| crystal | space group | system | method | remark | result | lab value |
|---|---|---|---|---|---|---|
| NbRu2Ti | P4/mmm | neutral Ru vacancy (VRu), 32-atom cell | LDA | - | electronic DOS in a window of about ±0.4 eV centered on the Fermi energy 0.705 states/eV per atom | - |
| GeNi2Si(010) surface | Pmc21 | 11.2 Å film | PBE | - | work function φ 4.4 eV | - |
| AuGa(001) surface | Pnma | 9.5 Å film | PBE | doubtful: it includes the strain energy of another functional's geometry | surface energy per unit area 0.8 J/m^2 | - |
| Au2Ni3Sn2(001) surface | C2/m | 10.0 Å film | AM05 | - | work function φ 4.2 eV | - |
| AlAuSe2 | Pmn21 | 2D sheet, 3 layers | HSE06@PBE | doubtful | ionization potential (IP) 5.5 eV | - |
| GaIn3S2Se2 | P3m1 | Sn atom occupying an In lattice site (SnIn) (next to 1 In and 3 S), 1 in 12 | PBE+D3(BJ) | - | unit-cell parameter a 3.907 Å; c 16.20 Å; doped-site bond distance d_avg, averaged over the 4 nearest neighbours 2.676 Å; atomic volume change ΔΩ/Ω_0 0.949 % | - |
| Hf2S10Zr3 | C2/m | 2D sheet, 2 layers | vdW-DF-cx | doubtful: differences from other cells or methods may come from unequal k-meshes, smearings or other settings | average electron effective mass 0.50 m₀ | - |
| AlAs6B5 | Pm | - | PBE | - | volume per atom 16 Å³ per atom | - |
| CrF3 | R-3c | - | r2SCAN | - | crystallographic density D_x 3.935 g/cm³; mean nearest-neighbour (NN) spacing 1.913 Å; unit-cell parameter a 4.895 Å; c 13.30 Å; avg. distance from Cr to its 6 NNs 1.913 Å | density 3.8 g/cm³ (rhombohedral), a = 4.98, c = 13.22 Å (trigonal) |
| As4Sc3Th | Pm-3m | neutral Th vacancy (VTh), 32-atom cell, from the pure elements | r2SCAN+rVV10 | - | defect formation energy 4.2 eV | - |
| tantalum nickel sulfide (Ta2NiS5) | Cmcm | 2D sheet, 2 layers | PBE+D3(BJ) | - | cleavage energy E_cl 0.5 J/m^2 | - |
| MoSeTe | Pnma | - | r2SCAN+D3(BJ) | doubtful | average electron effective mass 0.59 m₀ | - |
| S5SeW3 | - | 2D sheet | PBE | doubtful | electron affinity χ 4.0 eV | - |
| LiMgMn3NaO8 | R3m | - | PET-OMat-S (machine-learned potential) | - | volume per atom 11 Å³ per atom | - |
| delta′-niobium(III) nitride(11-20) surface | - | 9.0 Å film | vdW-DF-cx | - | electronic DOS in a window of about ±0.2 eV centered on the Fermi energy 0.423 states/eV per atom | - |
| AlN2Sc(11-20) surface | P3m1 | 8.3 Å film | PBEsol | - | mean nearest-neighbour (NN) spacing 1.901 Å; slab thickness between the outermost nuclei 6.894 Å; minimum interatomic distance 1.811 Å | - |
| HfSe6SnZr | P3m1 | Bi atom occupying a Se lattice site (BiSe) (site 6 of 6), 1 in 24 | HSE06 | doubtful: the step to a band edge, which was taken from another method's bands, may not hold here | calculated E_gap (HOMO-LUMO) 0.000 eV | - |
| NiPd(100) surface | Pmmn | 8.1 Å film | EAM (force field) | - | surface energy per unit area 1.8 J/m^2 | - |
| chalcopyrite CGSe(110) surface | - | 7.9 Å film | PBEsol | - | surface energy per unit area 0.4 J/m^2 | - |
| GeHf2N8Si3 | Pm | - | PBE | - | average electron effective mass 0.45 m₀ | - |
| zirconium(IV) oxide (ZrO2) | Ccce | neutral Kr at an interstitial site (Kr_i), under +2% of biaxial strain in the (110) plane, 24-atom cell | PBEsol | - | largest host-atom relaxation distance 1.970 Å | - |
| Hf3SSe4Te | P3m1 | Sb atom occupying a Te lattice site (SbTe), 1 in 4 | PBE+D3(BJ) | - | unit-cell parameter a 3.700 Å; c 18.50 Å; doped-site bond distance d_avg, averaged over the 3 nearest neighbours 2.954 Å; atomic volume change ΔΩ/Ω_0 -0.483 % | - |
| InN4Sc3(11-20) surface | R-3m | 4.9 Å film | PET-OMAD-S (machine-learned potential) | - | surface energy per unit area 2.7 J/m^2 | - |
| As2BGa(11-20) surface | P3m1 | 5.6 Å film | PBE | - | mean nearest-neighbour (NN) spacing 2.178 Å; slab thickness between the outermost nuclei 4.680 Å; minimum interatomic distance 1.780 Å | - |
| BaBiNa(10-10) surface | P-62m | 7.4 Å film | PBEsol | - | mean nearest-neighbour (NN) spacing 3.287 Å; slab thickness between the outermost nuclei 6.039 Å; minimum interatomic distance 3.214 Å | - |
| ferroelectric orthorhombic hafnium(IV) oxide | - | - | r2SCAN | - | calculated bandgap energy 5.0 eV | HfO2 (monoclinic, P21/c): band gap 5.8 eV |
| SnSi2Ge3 | P3m1 | neutral Si vacancy (next to 1 Ge and 3 Si), 24-atom cell | PBEsol | - | electronic DOS in a window of about ±0.4 eV centered on the Fermi energy 0.222 states/eV per atom | - |
| OSeZn2 | P-4m2 | - | AM05 | doubtful | electronic DOS in a window of about ±0.4 eV centered on the Fermi energy 0.024 states/eV per atom | - |
| InGaAlSb3 | Imm2 | (010) surface, 8.9 Å film | PBE+D3(BJ) | - | calculated bandgap energy 0.6 eV | - |
| Cd3Mg3SeTe5 | Cm | - | PET-OMat-S (machine-learned potential) | - | ΔH_f -0.7 eV atom⁻¹ | - |
| chromic iodide (CrI3) | P3112 | 2D sheet, 2 layers | PBE+D3(BJ) | - | cleavage energy E_cl 0.3 J/m^2 | - |
| PdAs2 | Pa-3 | neutral Pd vacancy, 24-atom cell | PBE | - | electronic DOS in a window of about ±0.4 eV centered on the Fermi energy 0.442 states/eV per atom | - |